DFT results

| crystal | case | method | remark | Si-Si bond distance [Å] | minimum bond distance r$_{min}$(Si–Ge) [Å] | maximum Si–Ge bond length [Å] | length of the Si-O bond to the adsorbed species [Å] |
|---|---|---|---|---|---|---|---|
| (100)-oriented Si$_{0.5}$Ge$_{0.5}$ in the 2×1 dimer reconstruction with one chemisorbed Cl at every dimer atom | surface Si atom (bonded to Si and 2 Ge, and to O of the adsorbate; 4.6 Å below the adsorbate-free surface's top heavy atom) beside reacted O3 (split into 2 × O (on Si) and O (on Ge and Si)), surface concentration Γ = 0.82 nm⁻² | r2SCAN+rVV10 | one random arrangement of the alloy; other products may be lower | 2.32 | 2.39 | 2.41 | 1.64 |